Compound & Space group & Case & Theory & Remark & Result \\
\hline
OH-covered a-SiO2 with 4.1 OH nm⁻² & - & reaction O-H* + (O)2Al(OiPr)* → (O)3Al* + iPrOH (later ligand exchange; following O-H* + AlMe2(OiPr) → O-AlMe(OiPr)* + CH4 and then O-H* + O-AlMe(OiPr)* → (O)2Al(OiPr)* + CH4; the grafted Al is bonded to two O, one OH and one Si of the surface), 1.45 nm² surface cell & rev-vdW-DF2//r²SCAN+rVV10 & r2SCAN+rVV10 missed its lab check on barriers; one patch of a glass that a learned potential made & activation energy 0.39 eV; reverse reaction barrier relative to the adsorbed product state 0.22 eV; Ea,overall incl. desorption (largest energy increase from any state to a later one) 2.29 eV \\
amorphous InGaZnO4 (a-InGaZnO4) & - & Zn atom (bonded to 4 O at 1.90 to 2.01 Å), pristine, quenched model 8 & r²SCAN with semicore states & such values missed their lab check; a learned potential made the glass & zinc-67 quadrupolar coupling C_Q -13.8 MHz \\
C2H2* + O* → CHC* + OH* step on the (110) surface of Mo & - & - & r²SCAN+rVV10//rev-vdW-DF2 & the same calculation in rev-vdW-DF2 missed its lab check & ΔE‡ from the separately adsorbed reactants 1.82 eV \\
monoclinic hafnia & P21/c, #14 & N_O–Ti_Hf pair, lowest-energy structure taken separately for each charge & DD-r²SCAN & not checked against measurements & trace of the relaxation volume tensor for q = +3, EF at the VBM -1.4 Å³; relaxation volume of the defect with charge +3, electron chemical potential at the CBM 2.4 Å³; strain derivative of the defect formation energy, dE_f/dε, for biaxial tension in the (001) plane, q = +3, EF at the VBM 46 meV/%; dE_f/dε (uniaxial stress ∥ [100], tensile ε > 0, q = +3, EF = E_VBM) 54 meV/% \\
SiO2/4H-SiC stack with (0001) and (000-1) interfaces (model 3) & - & O atom (bonded to 2 Si at 1.61 Å with an angle of 158°; 5.4 Å into the amorphous SiO2 from the interface at the Si face (0001) of 4H-SiC) in a stack & hybrid DFT (HSE06) & one small model of the interface & ground-state intrinsic atomic orbital (IAO) charge on the oxygen atom -0.92 e \\
interstitial H near the interface in model 2 of a-SiO2 on a-InGaZnO4 & - & amorphous SiO2 layer, 0.9 Å away from interface 2, bonded to 1 oxygen when the charge is +1 and to 1 zinc when it is -1, Fermi level at the top of the valence band of amorphous InGaZnO4, with respect to H2 molecules & DFT (r2SCAN) & one site in one model; not checked against measurements & ΔEf, charge state 0 2.02 eV; ΔEf, charge state -1 2.80 eV \\
clean (0001) surface of ruthenium & - & reaction [C4H9S]* + TiCl4 → Cl* + [C4H9S]TiCl3 at a full inhibitor layer of butanethiol (bound by BuSH → C4H9S* + ½ H2; 5.7 per nm²), less one molecule per cell,, 1.57 nm² slab cell, gas phase at 10 Pa & transition-state theory on rev-vdW-DF2//r²SCAN+rVV10 & not checked against measurements; each molecule is taken to wait as the bound ion; from a constrained structure, not a true saddle; the adsorbed precursor is ionized, so this holds only at about one per cell; the products lie above the transition state; the top may be a constrained point on the way into the layer; with estimated vibrations & decadic logarithm of the rate coefficient in s⁻¹ for reaction out of the adsorbed state at 250 °C 3.6 \\
amorphous Al2O3 on amorphous SiO2 & - & Si atom (bonded to 3 O at 1.61 to 1.67 Å and 1 Si at 2.31 Å; 1.4 Å from the defect's centre; 0.8 Å into the amorphous SiO2 from the interface) at an O vacancy (charge 0; 1.7 Å into the amorphous SiO2 from the interface) in a stack & r²SCAN ΔSCF on HSE06 geometries & atoms' shifts narrowly missed their lab check; one small model of the interface; the frozen core made Si's shifts 12% too large in test molecules & ΔEB(Si 2p) relative to the same atom in the defect-free system -0.67 eV \\
InPt & C2/m, #12 & crystal structure from r²SCAN, cell edges b, c, a in order of increasing length & hybrid DFT (HSE06) & - & resistivity-mean free path product ρλ in the constant-λ approximation (from the orientationally averaged conductivity) 15.4 ×10⁻¹⁶ Ω m² \\
amorphous indium gallium zinc oxide with an atomic ratio of In:Ga:Zn = 4:1:1 & - & Ga atom (bonded to 5 O; 3.94 Å from the defect) at an O vacancy holding two H (charge +2; as one H on metal and a hydroxyl; the missing O was bonded to 2 In, 1 Ga and 1 Zn; nearest metals In at 1.6 Å, Ga at 2.4 Å, In at 2.5 Å, Zn at 2.8 Å and In at 3.7 Å) & LAK on r²SCAN geometries & such values missed their lab check; a learned potential made the glass & ⁷¹Ga quadrupolar coupling constant C_Q 12.6 MHz \\
C (carbon) & Fd-3m, #227 & Si_i defect & DD-RSH-CAM & a lower state may be missing; a charge may not be stable; this method missed its lab check & (+2/+1) double donor level above the valence band 0.01 eV; (+2/+1) double donor level below the conduction band 5.55 eV \\
single gas-phase pair of neutral Na and Pt atoms & - & lowest-energy state found, zero impact parameter, as a function of c.m. collision energy & scalar-relativistic Hartree-Fock & not checked against measurements; lacks spin-orbit coupling, which matters here & minimum interatomic separation R_min in a collision at 1 eV 2.015 Å; minimum interatomic separation R_min in a collision at 3 eV 1.827 Å; minimum interatomic separation R_min in a collision at 10 eV 1.534 Å; minimum interatomic separation R_min in a collision at 30 eV 1.276 Å; minimum interatomic separation R_min in a collision at 100 eV 1.004 Å \\
AlN(0001), with three F for every four top Al atoms & - & reaction Al* + F* + Hhfac(g) → Al(hfac)* + HF(g) at a top Al atom (originally bonded to 3 N and 3 F), 1.33 nm² surface cell & r²SCAN+rVV10 & not checked against measurements; the polar slab has an unscreened field & energy of reaction for ligand uptake -1.75 eV \\
diamond-cubic Ge & Fd-3m & Pt on Ge's site, neutral & hybrid DFT (HSE06) & rough, as its electronic state depends on the k-points & Pt–Ge distance to the 4 nearest Ge neighbors 2.40 Å \\
supported Cu_6 cluster on a (2×1)-reconstructed Si0.5Ge0.5(100) slab with fully H-capped dimers (one H on each of the two atoms) & - & unreacted with the surface & HSE06+D3(BJ)//r²SCAN+rVV10 & the same calculation in r2SCAN+rVV10 missed its lab check; a larger cell may hold a lower, longer shape; rests on an intact structure that is metastable against reacting with the surface; the flat form isn't level & energy of the heaped or upright form less the flat-lying form -0.23 eV \\
reaction Ti(N(CH3)2)2(CH3)Cl* + H* → Ti(N(CH3)2)2Cl* + CH4* on Al-terminated γ-TiAl(110) & - & - & harmonic transition-state theory on optB88-vdW//rev-vdW-DF2 & the same calculation in rev-vdW-DF2 missed its lab check on barriers & common logarithm of the rate constant of the forward reaction in s⁻¹ per site, at 200 °C and unit coverages 0.0; common logarithm of the rate constant of the forward reaction in s⁻¹ per site, at 300 °C and unit coverages 2.4; common logarithm of the rate constant of the forward reaction in s⁻¹ per site, at 400 °C and unit coverages 4.1; lg(k_rev/s⁻¹) at 300 °C, site-normalised, unit coverages -3.1 \\
β-silicon nitride & P63/m, #176 & Fe_i defect, spin state with total moment 4 μB for defect charge +2 and 3 μB for defect charge +1 & hybrid DFT (HSE06) & - & generalised configuration coordinate offset ΔQ between the +2 and +1 charge states 0.79 amu^½ Å; ΔR_max between charge states +2 and +1 0.06 Å \\
Rh(hfac)(CO)2/Al(CH3)3 thermal ALD process for Rh on Rh(111) & - & doses: 10 Pa for 2 s then 100 Pa for 10 s, with 5 s purges, hfac: hexafluoroacetylacetonate & a mean-field microkinetic model on r²SCAN+rVV10//rev-vdW-DF2 (worse than guessing on published processes) & this model missed its lab check; the model has no sink for the precursor's carbon, so any that stays limits growth; saturation is unsure, as dense layers rebuild the surface; the slab's lower magnetic state isn't used; no growth of Rh, with solid C favoured; that may be false, as this functional puts deposition too far uphill; the co-reactant alone keeps depositing its own metal & net number of Rh atoms deposited per unit area per cycle at 300 °C 0.00 atoms/nm² \\
MoCl5/RuAl(110) adsorption system with a bare substrate & - & 1.00 intact molecules per nm² & vdW-DF2 & at best metastable, as a reacted form is lower in r2SCAN+rVV10 & closest bonding distance of adsorbate Mo to surface Al 2.70 Å \\
gas-phase oxidative addition IrCp(CO) + SiH4 → IrH(SiH3)Cp(CO) & - & - & PBE0-D3(BJ)//ωB97X-D3(BJ) & the same calculation in ωB97M-V missed its lab check on transition metals' reaction enthalpies; strong spin-orbit coupling is left out & reaction enthalpy ΔHr (298 K) -294.8 kJ/mol \\
the reaction HCl* + O* → OH* + Cl* on Si-terminated hexagonal MoSi2(10-11) & - & - & rev-vdW-DF2 & not checked against measurements & reaction energy for separately adsorbed reactants and products -1.21 eV \\
tungsten cluster (n = 4) on a bare TiC(100) substrate & - & unreacted with the surface & RPBE & the same calculation in r2SCAN+rVV10 missed its lab check & energy of the heaped or upright form less the flat-lying form 2.66 eV \\
amorphous In-Ga-Zn oxide (In:Ga:Zn = 1:3:2) & - & O atom (neighbours Zn at 1.96 Å (which has 5 O), Zn at 2.05 Å (5 O), Zn at 2.05 Å (5 O), In at 2.11 Å (6 O)), defect-free, quenched sample 3 & HSE06 ΔSCF on r²SCAN geometries & not checked against measurements; a learned potential made the glass & ΔEB(O 1s) with respect to the pristine-film O average -0.46 eV \\
clean (111) surface of copper & - & reaction Ru(tmm)(CO)3 → Ru(tmm)(CO)2* + CO* (Ru(tmm)(CO)3 = tricarbonyl(trimethylenemethane)ruthenium) at a full inhibitor layer of iodoethane (bound by EtI → C2H5* + I*; 2.7 per nm²), 1.48 nm² slab cell, gas phase at 10 Pa & transition-state theory on rev-vdW-DF2//r²SCAN+rVV10 & not checked against measurements; from a constrained structure, not a true saddle; with estimated vibrations & Ea(from adsorbed state, 250 °C) in the Arrhenius rate law 1.38 eV; decadic logarithm of the rate coefficient in s⁻¹ for reaction out of the adsorbed state at 250 °C -0.2; log10 of the back-reaction rate constant in s⁻¹ at 250 °C 4.8; log10(r_fwd / s⁻¹) per site at 250 °C, reverse reaction neglected -11.3 \\